RbSiH3 (P2_1/m) | SCAN+rVV10 | hole eff. mass (directional harmonic avg.) 1.131 m_0
MgCdHg2S4 (Cm) | LDA | hole eff. mass (directional harmonic avg.) 0.129 m_0
GaInMg4P2N8 (Pm) | PBEsol (remark: doubtful) | hole eff. mass (directional harmonic avg.) 1.619 m_0
AlInBeSe4 (I-4) | BEEF-vdW | hole eff. mass (directional harmonic avg.) 0.413 m_0 | Voigt–Reuss–Hill shear modulus 24.57 GPa | Young's modulus (Voigt–Reuss–Hill average) 61.28 GPa | elastic constant C11 60.66 GPa | elastic constant C12 26.97 GPa
AgNaF2 (R-3m) | mTASK (remark: doubtful) | hole eff. mass (directional harmonic avg.) 1.454 m_0
AlYPAs (R3m) | r2SCAN | hole eff. mass (directional harmonic avg.) 0.376 m_0
HfSe2Br2 (C2/m) | BEEF-vdW | hole eff. mass (directional harmonic avg.) 2.507 m_0
SnIr3Ti3Li3Si2 (Imm2) | PBEsol (remark: doubtful) | hole eff. mass (directional harmonic avg.) 0.853 m_0
MgLiCsS2 (C2/m) | r2SCAN (remark: doubtful) | hole eff. mass (directional harmonic avg.) 1.470 m_0
BiYOS2 (Ima2) | PBEsol | hole eff. mass (directional harmonic avg.) 0.480 m_0 | Voigt–Reuss–Hill shear modulus 33.16 GPa | Young's modulus (Voigt–Reuss–Hill average) 87.17 GPa | highest zone-center phonon frequency of the computed cell 523.2 1/cm | Poisson's ratio (Voigt–Reuss–Hill average) 0.314 | polycrystalline longitudinal sound velocity 4.422 km s⁻¹
V2ScYO8 (I-4m2) | GAM | hole eff. mass (directional harmonic avg.) 4.131 m_0 | energy of mixing ΔE_mix (reference states: YVO4 and ScVO4, both in space group I41/amd) 14.21 meV per atom
TlAlPAs (R3m) | r2SCAN | hole eff. mass (directional harmonic avg.) 0.112 m_0 | Voigt–Reuss–Hill shear modulus 34.84 GPa | Young's modulus (Voigt–Reuss–Hill average) 88.67 GPa | elastic constant C11 119.5 GPa | elastic constant C12 42.23 GPa